Simulation summary

| Formula | Symmetry | Method | Remark | ΔE for O$_2$ release [eV per molecule] |
|---|---|---|---|---|
| Cd$_2$TeO$_5$ | No. 14 | r2SCAN | the crystal is unstable | 1.26 |